Calculated properties

| formula | symmetry | system | method | theoretical energy band gap [eV] |
|---|---|---|---|---|
| Ni2InBi | Pmn21 | - | optB88-vdW | 0.00 |
| beta-Ge₃N₄ | - | (0001)-oriented surface, 7.8 Å thin film | PBE0@PBE | 2.60 |
| LaCuO₂ | - | (11-20)-cut slab, thickness t ≈ 8 Å | PBE | 2.06 |
| ordered Hf₀.₂₅Zr₀.₅Ti₀.₂₅O₂ | P-42m, tetragonal | - | HSE06 | 5.07 |